At the DFT-r2SCAN level, Sc$_{3}$AlN$_{2}$ (P6$_{3}$/mmc, No. 194) shows a lattice parameter a of 3.197 Å and a unit-cell edge length c of 19.69 Å. At the DFT-r2SCAN level, CaZnAl (C2/m) shows a lattice parameter a of 9.602 Å, a lattice parameter b of 5.559 Å and a unit-cell edge length c of 5.594 Å. According to DFT-r2SCAN, Pt substituting for Au in Mg6AuZn (C2/m) (1 in 4) has a lattice parameter a of 6.619 Å, a lattice parameter b of 6.603 Å, a unit-cell edge length c of 7.877 Å, a mean distance between the dopant and its 8 nearest neighbours of 2.755 Å and a relative change in volume per atom of -1.281 %. According to DFT-r2SCAN, Ca3Hg2As4 (C2/m) has a lattice parameter a of 15.77 Å, a lattice parameter b of 4.392 Å, a unit-cell edge length c of 6.784 Å, a volumetric mass density of 6.300 g/cm3, an average nearest-neighbor distance of 2.762 Å and a conventional unit cell angle β of 112.9 °.